Computed values

## hexagonal URe2
r²SCAN results
N(E) within ~0.4 eV of EF: 1.650 states/eV per atom

## Rb2CaCl2I2 (I4/mmm)
r²SCAN results
calculated VBM–CBM gap: 4.81 eV

## Hg4SnSe2Te3 (R3m, #160)
PET-OMAD-S (machine-learned potential) results
remark: without LO-TO splitting
highest Γ-point phonon frequency: 140 cm-1

## MnIr2Ge (Fm-3m)
HSE06 results
N(E) within ~0.2 eV of EF: 0.238 states/eV per atom
DOS spin polarization near EF: 94.90 %
largest single-site spin moment (m_max): 4.086 μ_B